Calculated properties

Q: What does GGA-PBEsol give for a substitutional Ir impurity at the Ru site in CaRuO4 in I4_1/amd (1 in every 8 substituted) (remark: doubtful: two programs disagree under PBEsol)?
A: The ΔE_sub is 1.82 eV.

Task: estimate the PET-OMAD-S (machine-learned potential) result for a substitutional Al impurity at the In site (site 1 of 3) in Pt3In2 in P6_3/mmc (1 in every 16 substituted).
Answer: ΔE_sub -0.80 eV